Q: What does G0W0 from r2SCAN give for Na2 O3 Sr2 [R-3m] (start: r²SCAN)?
A: The min. Eg^dir (G0W0, r2SCAN start) is 5.41 eV and the minimum direct gap minus fundamental gap from G0W0 on top of r2SCAN is 0.00 eV.

Task: estimate the DFT-r2SCAN result for C1 N2 Zn1 [I-4m2] (remark: without LO-TO splitting).
Answer: highest phonon wavenumber at q = 0 (without LO–TO splitting) 2102 cm⁻¹

Task: estimate the r2SCAN, for one domain at 0 K result for Ca3 Ga1 N3 [Imm2].
Answer: unsigned longitudinal piezoelectric modulus d in the c direction 1.8 pC/N

Q: What does r2SCAN+rVV10 give for YNb2Si2C [P4/mmm]?
A: The highest ⁹³Nb NQR frequency is 23.83 MHz.

Q: What does an independent-particle absorption spectrum (r2SCAN+rVV10, shifted to G0W0's gap) give for Na1 Nb1 Te2 [P-6m2]?
A: The calculated optical absorption edge minus bandgap is 0.48 eV.

Q: What does DFT-r2SCAN give for Cl2 Se3 Tl2 [C2]?
A: The high-frequency dielectric constant ε∞ is 6.16.

Task: estimate the strained cells' stresses (r2SCAN) result for Au3TaTe4 [P-43m] (temperature: 300, bands: hse06, carriers: electrons, doping: 19).
Answer: longitudinal elastic modulus (AMSET input) 52 GPa

Q: What does r2SCAN+rVV10 give for Mo1 O6 Te1 [R-3]?
A: The density is 5.64 g/cm3 and the E_coh per atom is 4.70 eV per atom.

Task: estimate the r2SCAN+rVV10 result for Bi2 O3 [Iba2].
Answer: density 9.10 g/cm3, formation energy ΔEcp relative to the most competing phases 19 meV/atom and E_coh per atom 4.05 eV per atom
As measured, Bi2 O3 (P21/c) has a cohesive energy of 3.61 eV per atom (heats of formation). As measured, Bi2 O3 (monoclinic, P21/c) has a density of 9200 kg/m³.

Task: estimate the DFT-HSE06 result for RbAlO2 [Fd-3m].
Answer: heat of formation -2.60 eV per atom

Q: What does DFT-r2SCAN give for stishovite (SiO2) [P42/mnm]?
A: The heat of formation is -2.91 eV per atom.
In the lab, it shows a formation enthalpy of -874.4 kJ/mol (stishovite, 298 K).

Q: What does r2SCAN+rVV10 with independent particles and G0W0's gap give for rhombohedral GeTe?
A: The ε∞ (IPA) is 33.27.
Experimentally, GeTe (R3m) has an electronic permittivity of 36 (295 K).